Simulation summary

Within PBE+D3(BJ), a two-dimensional structure of SnCuO$_{2}$ (P4mm, tetragonal) (3 layers) is found to have a mean distance to the nearest neighbour of 2.028 Å, a height between the outermost atoms of 10.02 Å and a mean spacing of the layers of 4.238 Å.

The (111) surface of bcc Fe (Im-3m) (12.1 Å film) was studied in PBEsol, where its mean distance to the nearest neighbour equals 2.375 Å, its distance between the film's outermost nuclei equals 11.10 Å and its shortest distance between two atoms equals 2.329 Å.

A two-dimensional structure of In$_{2}$SeS (P6$_{3}$mc, hexagonal) (2 layers) was studied in PBE+D3(BJ), where its mean distance to the nearest neighbour equals 2.598 Å, its height between the outermost atoms equals 13.53 Å and its mean spacing of the layers equals 8.254 Å.

A (100) slab of MnSeO$_{3}$ (Pnma, orthorhombic) (6.0 Å film) was studied in r2SCAN (remark: not the ground state), where its mean distance to the nearest neighbour equals 1.793 Å, its distance between the film's outermost nuclei equals 4.907 Å and its shortest distance between two atoms equals 1.709 Å.

A (110) slab of TiRuTe (F$\bar{4}$3m, cubic) (10.7 Å film) was studied in r2SCAN, where its mean distance to the nearest neighbour equals 2.545 Å, its distance between the film's outermost nuclei equals 9.141 Å and its shortest distance between two atoms equals 2.369 Å.

Within PBEsol, a (0001) film of CrSn2 (about 10 Å thick, with Mo for the outermost Cr) is found to have a mean distance to the nearest neighbour of 2.770 Å, a height between the outermost atoms of 7.746 Å and a distance from a replaced site to the nearest atom of the rest of the film of 2.670 Å.

A (11$\bar{2}$0) slab of Ga$_{2}$AlAs$_{2}$Sb (P3m1, trigonal) (4.2 Å film) was studied in PBE, where its mean distance to the nearest neighbour equals 2.473 Å, its distance between the film's outermost nuclei equals 2.989 Å and its shortest distance between two atoms equals 2.423 Å.

A (100) slab of Fe$_{2}$ZrSi$_{2}$ (I4/mmm, tetragonal) (3.8 Å film) was studied in PBEsol (remark: doubtful), where its mean distance to the nearest neighbour equals 2.332 Å, its distance between the film's outermost nuclei equals 2.881 Å and its shortest distance between two atoms equals 2.274 Å.

A (100) slab of ZrTaIr$_{2}$Si$_{2}$ (Pmn2$_{1}$, orthorhombic) (5.8 Å film) was studied in PBEsol, where its mean distance to the nearest neighbour equals 2.466 Å, its distance between the film's outermost nuclei equals 4.167 Å and its shortest distance between two atoms equals 2.281 Å.

Within PBEsol, a (001) film of NiGe (about 9 Å thick, with Al for the outermost Ge) is found to have a mean distance to the nearest neighbour of 2.319 Å, a height between the outermost atoms of 7.061 Å and a distance from a replaced site to the nearest atom of the rest of the film of 2.313 Å.

A (010) slab of In$_{6}$As$_{5}$Sb (Cm, monoclinic) (13.1 Å film) was studied in PBEsol, where its mean distance to the nearest neighbour equals 2.636 Å, its distance between the film's outermost nuclei equals 11.50 Å and its shortest distance between two atoms equals 2.610 Å.

A sheet of SnGe2S3Se3 (P31m) (2 layers) was studied in PBE+D3(BJ), where its mean distance to the nearest neighbour equals 2.507 Å, its height between the outermost atoms equals 8.859 Å and its mean spacing of the layers equals 5.899 Å.